When a dangling bond on a Ga atom bonded to three As, with F added, near the interface of HfO2 on GaAs(110) (0.9 Å into the GaAs from interface 1, the upper (110) face of GaAs against HfO2) is calculated with HSE (remark: one site in one model; the site was built around H, so may be tight; a lower structure may be missing; the passivant also bonds to other atoms; not checked against measurements), the F binding energy, EF at the valence band top of GaAs, reference interstitial F 6.7 Å into GaAs, positive when bound is 2.38 eV, the dissociation energy to interstitial F 6.7 Å inside the GaAs, Fermi level at the middle of the GaAs band gap is 2.74 eV and the binding energy of F (positive for bound) referenced to the F interstitial 6.7 Å deep in GaAs, EF at the conduction-band minimum of GaAs is 2.35 eV.